Calculations on alpha-Al2O3 (R-3c) with r²SCAN yield a mean Bader charge (Al) of 2.59 e and a mean Bader charge (O) of -1.73 e. Calculations on FeP2O7 (P-1) with r²SCAN+U yield a mean Bader charge (Fe) of 2.08 e, a mean Bader charge (P) of 3.89 e and a mean Bader charge (O) of -1.41 e. Calculations on Sr4AgGa3 (Pmm2) with r²SCAN yield a mean Bader charge (Sr) of 1.28 e, a mean Bader charge (Ag) of -1.31 e and a mean Bader charge (Ga) of -1.27 e. Calculations on Na2UZrN4 (P2/m) with r²SCAN yield a mean Bader charge (Na) of 0.85 e, a mean Bader charge (U) of 2.47 e, a mean Bader charge (Zr) of 2.34 e and a mean Bader charge (N) of -1.63 e. Calculations on Fr2RbZnF6 (Fm-3m) with r²SCAN yield a mean Bader charge (Fr) of 0.94 e, a mean Bader charge (Rb) of 0.90 e, a mean Bader charge (Zn) of 1.70 e and a mean Bader charge (F) of -0.75 e. Calculations on CN3SO2F3 (P21/c) with r²SCAN+rVV10 yield a mean Bader charge (C) of 1.92 e, a mean Bader charge (N) of -0.14 e, a mean Bader charge (S) of 3.14 e, a mean Bader charge (O) of -1.33 e and a mean Bader charge (F) of -0.66 e. With r²SCAN+rVV10, we obtain for Ag2Sn3Se4 (C2/m) a mean Bader charge (Ag) of 0.28 e, a mean Bader charge (Sn) of 0.93 e and a mean Bader charge (Se) of -0.84 e. With r²SCAN+rVV10, we obtain for Rb7H5Se (Cmcm) a mean Bader charge (Rb) of 0.77 e, a mean Bader charge (H) of -0.77 e and a mean Bader charge (Se) of -1.49 e. With r²SCAN, we obtain for CuAuAl2Se4 (I-42m) a mean Bader charge (Cu) of 0.43 e, a mean Bader charge (Au) of 0.01 e, a mean Bader charge (Al) of 2.20 e and a mean Bader charge (Se) of -1.21 e. Calculations on FrHCl2 (Immm) with r²SCAN+rVV10 yield a mean Bader charge (Fr) of 0.90 e, a mean Bader charge (H) of 0.41 e and a mean Bader charge (Cl) of -0.65 e. With r²SCAN, we obtain for ScPt5Ga (P4/mmm) a mean Bader charge (Sc) of 1.73 e, a mean Bader charge (Pt) of -0.51 e and a mean Bader charge (Ga) of 0.85 e. Calculations on Mg2HfZn9 (R-3m) with r²SCAN yield a mean Bader charge (Mg) of 1.58 e, a mean Bader charge (Hf) of 1.36 e and a mean Bader charge (Zn) of -0.50 e.